First-principles data

Within B3LYP-D4/C-PCM with no outer waters, [Fe(OH)₃(H₂O)]- (solvent: water) (distorted tetrahedral, quintet) is found to have a shortest iron–hydroxide bond length of 1.943 angstrom, a longest Fe–OH bond of 2.023 angstrom and a d(Fe–OH2) of 2.229 angstrom.